amorphous indium-gallium oxide (1:1 In:Ga), O atom (neighbours Ga at 2.11 Å (which has 5 O), In at 2.11 Å (6 O), In at 2.22 Å (5 O), In at 2.28 Å (7 O)), sample 4, generated by quenching, no defect introduced, smeared by 1 eV, energy axis anchored to the peak position measured for ZnO by r²SCAN with a full core hole (remark: such values missed their lab check; a learned potential made the glass) -> O K-edge XANES onset energy at σ = 0.25 Mb 531.75 eV, O K-edge absorption centroid position in the 528–548 eV window 538.06 eV, E_peak (O K-edge XAS, peak 1 of 2) 533.6 eV, photon energy of O K-edge absorption peak 2 of 2 538.1 eV